We ran r2SCAN meta-GGA on the Au$_5$Mn$_2$(31$\bar{1}$) surface (C2/m) and found that its surface energy γ is 1.09 J m⁻².
We ran r2SCAN meta-GGA on the AgCa$_3$Sn$_3$(10$\bar{1}$) surface (C2/m) and found that its surface energy γ is 0.67 J m⁻².
We ran r2SCAN meta-GGA on the (01-15) surface of Hf2ZrN2 (R-3m) and found that its surface energy γ is 1.71 J m⁻².
We ran r2SCAN meta-GGA on the Ga$_3$PdSc$_3$(10$\bar{1}$) surface (C2/m) and found that its surface energy γ is 1.41 J m⁻².
We ran r2SCAN meta-GGA on the Al$_2$Ca$_4$O$_{11}$Si$_2$(11$\bar{1}$) surface (Cc) and found that its surface energy γ is 1.30 J m⁻².
We ran r2SCAN+rVV10 on the O$_{12}$Y$_4$Zr$_3$(01$\bar{2}$) surface (P$\bar{1}$) and found that its surface energy γ is 1.17 J m⁻².
When the Si$_2$WZr$_2$(111) surface (P4/mbm) is calculated with r2SCAN meta-GGA, the surface energy γ is 2.33 J m⁻².
We ran r2SCAN meta-GGA on the (100) surface of Mn2Pd5Cu (Cmmm) and found that its surface energy γ is 1.67 J m⁻².
We ran r2SCAN meta-GGA on the (110) surface of HfMoZn4 (F-43m) and found that its surface energy γ is 1.97 J m⁻².
We ran r2SCAN meta-GGA on the C$_2$Ti$_3$(01$\bar{1}$5) surface (R$\bar{3}$m) and found that its surface energy γ is 2.08 J m⁻².
We ran r2SCAN meta-GGA on the Fe$_7$Ge(100) surface (Fm$\bar{3}$m) and found that its surface energy γ is 2.18 J m⁻².
We ran r2SCAN meta-GGA on the BaLaMgO$_6$Ru(001) surface (I$\bar{4}$) (remark: may be polar) and found that its surface energy γ is 1.32 J m⁻².
We ran r2SCAN meta-GGA on the FeMn$_3$S$_6$(11$\bar{2}$3) surface (R$\bar{3}$) (remark: perhaps lowered by a distortion) and found that its surface energy γ is 0.38 J m⁻².
When the L12 Fe$_3$Pt(111) surface is calculated with r2SCAN meta-GGA, the surface energy γ is 2.09 J m⁻².
We ran r2SCAN+rVV10 on the (11-1) surface of Ag2AsS2 (Pc) and found that its surface energy γ is 0.51 J m⁻².
When the Mo$_3$N$_2$(10$\bar{1}$) surface (C2/m) is calculated with r2SCAN meta-GGA, the surface energy γ is 2.18 J m⁻².